At the DFT (PBEsol) level, Ag3KRb2Sb2 (R-3m) ((10-10) plane strained biaxially by -2%) shows a cell volume per atom of 31 Å³ per atom.